Compound  Symmetry  Case  Theory  Remark  Result
Fe3Ge  Fm-3m, no. 225  -  PBE  doubtful  E_VRH 155.2 GPa
ordered W0.5Mo0.5O3  Amm2, no. 38  -1% isotropic strain within the (001) plane  PBEsol  -  energy difference ΔE with respect to the unstrained lattice 2.481 meV per atom; direction-averaged in-plane stress σip (positive for tension) -2.865 GPa
ordered PbZr0.5Ti0.5O3  P4/mmm, no. 123  -  r2SCAN+rVV10  doubtful: the differences between the cells may be largely numerical noise or rounding  electron effective mass m* 0.81 m₀
MgCd3Zn4O8  Pm  +2.25% uniaxial strain along [001]  PBEsol  -  calculated band gap Eg 0.25 eV
Eu4Ir7As6  Im-3m, no. 229  -  PBE+U  -  V/N 18.6 Å³/atom
ordered Cd0.5Zn0.5S  R3m, no. 160  -1% isotropic strain within the (0001) plane  PBE  -  calculated lowest direct band-gap energy E_dir 1.264 eV
Pb4GeSeTe4  R3m, no. 160  +1.6% isotropic strain within the (0001) plane  GFN1-xTB (tight binding)  -  energy difference ΔE with respect to the unstrained lattice 3.423 meV per atom; direction-averaged in-plane stress σip (positive for tension) 1.176 GPa
ordered Sn0.1Si0.4Ge0.5  Cm, no. 8  under uniaxial strain of +2.4% in the [001] direction, other dimensions fixed  HSE06  -  calculated band gap Eg 0.90 eV
PdCoNi  I4mm  on the lattice of FeCoNi  PBEsol  -  net spin moment 0.90 μB/atom
ZrNbN2  P4/mmm  -0.75% uniaxial strain along [100]  PBE  -  V/N 11.4 Å³/atom
TaSbO5  Cmmm, no. 65  -  SevenNet-l3i5 (machine-learned potential)  -  formation energy -2.04 eV per atom
BiSb3Se3Te3  -  sheet  r2SCAN  doubtful  electron affinity (EA) 4.56 eV